At the PBEsol at r2SCAN's lattice level, a N_O center in ferroelectric orthorhombic HfO2 (net charge +1, oxygen site of coordination number 3, defect symmetry C1) shows a bond length r(N–O) in the defect centre of 1.526 angstrom.